Computed values

crystal, symmetry, theory, remark, ΔE_mix vs. Fm-3m CaO and Fm-3m CaSe [meV per atom]
Ca2SeO, P4/mmm, PET-OMAD-S (machine-learned potential), doubtful: the cell and its end members may not have kept one structure, 412.2